Simulation summary

1. gas-phase dissociative electron attachment e⁻ + SiCl3(NEtMe) → SiCl3 + NEtMe⁻: ωB97M-V//ωB97X-D3(BJ) (remark: not checked against measurements) thermochemical threshold at 0 K 3.63 eV
2. gaseous SnFBr⁻, doublet, anion of: bromofluorotin: ωB97X-D3(BJ) zero point energy (ZPE) 0.050 eV
3. a-SiO2 with an OH site density of 4.1 sites/nm², reaction [C2H3O2]* + Ru(dmbd)(CO)3 → [C2H3O2]Ru(dmbd)(CO)2* + CO (Ru(dmbd)(CO)3 = tricarbonyl(2,3-dimethylbutadiene)ruthenium) at a full inhibitor layer of acetic acid (bound by AcOH + OH* → C2H3O2* + H2O; 3.4 per nm²), less one molecule per cell,, 1.45 nm² cell: r2SCAN+rVV10 (remark: not checked against measurements; an unconfirmed saddle; one patch of a glass that a learned potential made; the slab has a lower form) E_TS relative to the separated reactants 0.99 eV, activation barrier from the adsorbed state 1.72 eV
4. 4H-CSi (P63mc), F substituting for C adjacent to a C vacancy defect (F_C–v_C), in its lowest form at each charge: HSE06 hybrid DFT (remark: not checked against measurements) ΔE^f (q = +1, E_F = E_v, hydrostatic, ΔV/V_0 = -1.5%) 54 meV, ΔE^f (q = +1, E_F = E_v, hydrostatic, ΔV/V_0 = +1.5%) -68 meV, formation enthalpy change of the defect in charge state +1 with -2% equibiaxial strain in the (001) plane, Fermi energy at the valence-band edge -332 meV, formation enthalpy change of the defect in charge state +1 with +2% equibiaxial strain in the (001) plane, Fermi energy at the valence-band edge 191 meV, formation enthalpy change of the defect in charge state +1 with uniaxial loading along [100] to -1% strain, preferred orientation, Fermi energy at the valence-band edge -188 meV, formation enthalpy change of the defect in charge state +1 with uniaxial loading along [100] to +1% strain, preferred orientation, Fermi energy at the valence-band edge -20 meV
5. InGaZnO4 (amorphous, 6.9 surface OH per nm²), reacted MeOH (split into CH3O (on Ga) and H (on O)), coverage 0.86 per nm²: r2SCAN on r2SCAN+rVV10 geometries (remark: one small patch, and a learned potential made the glass; the surface is metastable, as it has a lower form; other products may be lower) change in vacuum level on adsorption (after minus before) 0.03 eV
6. interstitial H near the interface of amorphous HfO2 on amorphous In3GaZn2O8, 6.3 Å into the amorphous In3GaZn2O8 from interface 1, bonded to 1 O at charge +1, bonded to 2 In at charge -1, Fermi level at the VBM of amorphous In3GaZn2O8, against H2 molecules: HSE06 hybrid DFT (remark: one site in one model; its depth differs with its charge; not checked against measurements) ΔH_f (q = -1) 3.55 eV
7. Sr-site co-substituted SrTiO3 perovskite (1 Bi + 1 Li, 8-f.u. cell), lowest arrangement found, stress-free, space group P4mm, pseudocubic axes a ≤ b ≤ c: DFT (PBEsol) (remark: not checked against measurements; omits the quantum motion that keeps real SrTiO3 non-polar; includes local shifts around the defects) average Ti polar off-centering along a 0.000 Å, site-averaged Ti polar displacement δ_b 0.000 Å, c component of the average Ti polar displacement 0.200 Å
8. (0001) surface of β-Si3N4 bearing 6.0 NH2 and 6.0 NH per square nanometer, band of the rock of NH2 bonded to Si (mixed with the bend of NH bonded to two Si; 7 modes per cell) at the reacting site before the step N-MoF5* + N2H4 → N-MoF4(NHNH2)* + HF (earlier: MoF6 binds at N-H and loses F as HF; one surface proton had also moved), 1.5 nm² cell: rev-vdW-DF2 (remark: such values missed their lab check in r2SCAN+rVV10; less sure, as it couples to atoms that were held) intensity-weighted mean harmonic frequency 819 cm⁻¹
9. the (10-14) twin boundary in corundum Al2O3: r2SCAN meta-GGA (remark: not checked against measurements) separation energy 2.73 J m⁻²
10. bilayer WS2 on monolayer MoS2 with the bottom-to-top stacking sequence AbA/BaB/AcA, sites lettered from the bottom, anions in capitals, strained to a common lattice: DFT-LDA (remark: not checked against measurements) lattice constant a 3.127 Å, out-of-plane potential difference (top minus bottom, in vacuum) -37.6 mV, out-of-plane 2D polarisation (positive upwards) -0.333 pC/m
11. gas-phase dissociation WO2(OMe)2 → WO2(OMe) + OCH3: ωB97M-V//ωB97X-D3(BJ) (remark: not checked against measurements) bond cleavage energy at 0 K 4.53 eV
12. a-InGaZnO (In:Ga:Zn = 2:1:1), Zn atom (neighbours O at 1.92, 1.99, 2.02 and 2.19 Å; nearest metal Zn at 2.88 Å; 1.98 Å from the defect) at an O vacancy (charge +1; the missing O was bonded to 2 In and 2 Zn; nearest metals Zn at 1.9 Å, Zn at 2.0 Å, In at 2.4 Å, In at 2.5 Å and Ga at 3.3 Å): LAK on r2SCAN geometries (remark: not checked against measurements; a learned potential made the glass; it may ionize in a larger cell; the isotropic part lacks core polarization; this form is never the stable one in HSE06) isotropic part of the ⁶⁷Zn hyperfine interaction 62.4 MHz, ⁶⁷Zn hyperfine coupling A_xx (smallest-magnitude principal value) 58.3 MHz, ⁶⁷Zn HFC tensor principal value of intermediate magnitude 60.3 MHz, ⁶⁷Zn hyperfine tensor eigenvalue of greatest magnitude 68.6 MHz
13. interstitial H in amorphous In-Ga-Zn oxide (In:Ga:Zn = 1:1:4), mean over sites: DD-PBE0 (remark: a learned potential made the glass; not checked against measurements; only 11 of 24 sites gave a value; in r2SCAN it would probably ionise first at some sites; a larger cell would probably lower r2SCAN's barrier at most sites) min. single-hop energy barrier for hydroxyl formation from H bound to metal, charge state -1 1.20 eV
14. H at an interstitial site near the interface between HfO2/SiO2 and strained Si0.5Ge0.5(001) (in-plane lattice parameter of Si), 3.0 Å into the amorphous SiO2 from interface 2, the first interface of SiO2 with HfO2, bonded to 1 O at charge +1, bonded to 1 Si at charge -1: HSE06 hybrid DFT (remark: one site in one model) total spin magnetization in charge state +1 0.00 μB, d_min of the H atom (bond to O, q = +1) 0.973 Å, IAO charge of the H atom, charge state +1 0.45 e
15. InSb (F-43m), CTB on (111), a rotation twin, under 2% compressive biaxial strain in the plane, repeated every 34 Å: r2SCAN meta-GGA (remark: not checked against measurements) theoretical band gap of the perfect crystal 0.110 eV
16. amorphous In-Ga-Zn oxide (In:Ga:Zn = 1:3:6), O atom (bonded to 2 Ga and 2 Zn; 3.11 Å from the defect) at an O vacancy (charge 0; the missing O was bonded to 1 In and 2 Zn; nearest metals Zn at 1.6 Å, Zn at 1.7 Å, In at 1.9 Å, Zn at 3.0 Å and Zn at 3.0 Å): HSE06 on r2SCAN geometries (remark: such values missed their lab check; a learned potential made the glass) C_Q(¹⁷O) -2.36 MHz
17. clean Co(0001), ordered monolayer of the thiol C12H23F3S (R-SH → RS* + ½ H2, R = 12,12,12-trifluorododecyl): optB88-vdW on rev-vdW-DF2 geometries (remark: not checked against measurements; a small difference, which magnifies errors) energy change per molecule added on taking the packing density from 3.17 to 3.81 per nm² (negative if energy is released) -2.3 eV, energy change per molecule added on taking the packing density from 3.81 to 4.76 per nm² (negative if energy is released) -3.4 eV
18. pristine TiN(100), Si atom (bonded to C and 3 Cl, and to N of the surface) of intact adsorbed Si(nPr)Cl3, coverage 0.86 per nm²: RPBE ΔSCF on r2SCAN+rVV10 geometries (remark: its lab check passed, but had no case like this; at best metastable, as a reacted form is lower; a bond of the surface opens) Si 2p3/2 BE (vs. E_F, one-point calibration to experiment) 102.31 eV
19. amorphous In-Ga oxide (In:Ga = 1:5), O atom (bonded to 3 Ga; 3.69 Å from the defect) at interstitial H (charge -1; as H on metal; nearest metals Ga at 1.5 Å, Ga at 2.8 Å, Ga at 3.1 Å, Ga at 3.3 Å and In at 3.4 Å): LAK on r2SCAN geometries (remark: such values missed their lab check; a learned potential made the glass; usually not the lowest form at this charge) C_Q(¹⁷O) 5.19 MHz
20. gaseous Ir(acac)(CO)2, name: (acetylacetonato)dicarbonyliridium: binary-encounter-Bethe (BEB) theory on Hartree-Fock orbitals with an ωB97M-V threshold (remark: not checked against measurements; Hartree-Fock's electronic state may differ from DFT's) total electron ionization cross section at 70 eV 23.7 Å², total electron ionization cross section at 100 eV 23.8 Å², total electron ionization cross section at 200 eV 19.9 Å², total electron ionization cross section at 500 eV 12.2 Å², total electron ionization cross section at 1000 eV 7.50 Å²
21. zinc-blende GeSi, interstitial Fe (Fe_i), an ordered alloy, in its lowest form at each charge: r2SCAN meta-GGA (remark: not checked against measurements) Ω_rel for q = +1 with E_F at the valence-band maximum 6.1 Å^3, relaxation volume at charge +1, Fermi level at the bottom of the conduction band 3.3 Å^3, strain derivative of the defect formation energy, dE_f/dε, for biaxial tension in the (001) plane, q = +1, E_F at the VBM -42 meV/%, strain sensitivity of the defect formation energy under [110] uniaxial tensile stress, signed minimum over orientations (q = +1, Fermi level at VBM) -22 meV/%, max ∂E_form/∂ε for [110] uniaxial stress, tension positive, maximum taken over orientations, charge state q = +1, ε_F = VBM -18 meV/%
22. ZrF4 sublimation as Zr2F8 vapor (2 formula units per gas molecule), framework structure, space group P42/m, 8 formula units per primitive cell: r2SCAN+rVV10//rev-vdW-DF2 (remark: the same calculation in rev-vdW-DF2 missed its lab check on differences between like compounds) static energy of sublimation ΔE_sub, phonons and molecular vibrations excluded 416.5 kJ/mol, sublimation enthalpy ΔH_sub at 298 K 412.4 kJ/mol
23. gaseous W(NtBu)(NMe2)⁻, triplet, anion of: (tert-butylimido)(dimethylamido)tungsten: ωB97X-D3(BJ) (remark: a ground state's spin is unsure) shortest center-to-ligand W-N distance 1.771 Å, maximum W–N distance (central atom to ligand) 2.032 Å, θ(N–W–N) 155 degrees
24. Ga2O3 with an amorphous structure, O vacancy (charge +1; the missing O was bonded to 3 Ga; nearest metals Ga at 1.7 Å, Ga at 2.0 Å, Ga at 2.3 Å, Ga at 3.1 Å and Ga at 3.6 Å): r2SCAN meta-GGA (remark: not checked against measurements; a learned potential made the glass; this form is never the stable one in HSE06) root-mean-square width of the entire electron spin resonance spectrum arising from indium, gallium and hydrogen hyperfine interactions 78.4 mT, square root of the second central moment of the full EPR spectrum due to In, Ga and H hyperfine interactions without the nucleus contributing most 12.2 mT, spin delocalization (participation ratio, fraction of the ~180-atom cell) 0.034
25. wurtzite AlN co-doped with Hf on 4.17% of cation sites and C on 4.17% of anion sites, stress-free, one quasi-random Al46Hf2C2N46 cell, single domain: DFT-LDA (remark: not checked against measurements) C11 381 GPa, C12 150 GPa, C13 115 GPa, C33 340 GPa, C44 116 GPa
26. gaseous SnCl2: PBE0-D3(BJ) μ 3.18 D, highest occupied molecular orbital (HOMO) energy -8.05 eV, theoretical E_gap (HOMO-LUMO) 4.89 eV, zero-point vibrational energy 4.9 kJ/mol, S°_298 305 J/(mol K), harmonic wavenumber of the strongest infrared band 339 cm⁻¹
27. tetragonal (P42/nmc) ZrO2 doped with 6.25 at.% Ti (cation basis), clamped to the polar phase's (001) plane at 0% biaxial strain, in its own lowest orientation, one quasi-random Zr30Ti2O64 cell: HSE06 on r2SCAN+rVV10 geometries (remark: the same calculation in r2SCAN+rVV10 missed its lab check) energy above the polar Pca2_1 film 19.6 meV per formula unit
28. Si, interstitial Y (Y_i), net spin 1 μB at charge +2 and 2 μB at charge +1: HISS (remark: the spin is unsure) generalised configuration coordinate offset ΔQ between the +2 and +1 charge states 0.88 amu^½ Å, max. atomic displacement, +2/+1 0.06 Å
29. Pt2Ta (Cmcm), r2SCAN structure, axes c < b < a: LAK + Boltzmann transport with a constant mean free path (remark: the same calculation in r2SCAN missed its lab check) single-band carrier concentration at 295 K from the absolute value of the mean R_H 5.08 ×10²² cm⁻³, Hall mobility per nanometre of carrier mean free path (T = 295 K) 0.763 cm2/V·s
30. lone Ag adatom on a suspended 1H-MoS2 sheet, one layer thick, strained 4% in biaxial tension, with two nearest S vacancies on opposite surfaces, where it lands: r2SCAN+rVV10 (remark: this method missed its lab check) atom–sheet distance, measured from the sheet's mid-plane 2.09 Å
31. Si vacancy in freestanding monolayer MoSi2N4: HSE06 hybrid DFT (remark: a further charge may be stable) equilibrium charge state at midgap -1 e, largest stable q (signed) 0.00 e, lower end of the range of stable charges -2 e
32. [Fe(C6H4N3)(H2O)5]+ in water, octahedral, quintet, ligand bound by 1 ring N; ligand, in any protonation state: benzotriazole: B3LYP-D4/C-PCM with no outer waters Fe–N_ring bond distance 2.137 Å, shortest Fe–O(water) distance 2.127 Å, longest Fe–O(aqua) distance 2.184 Å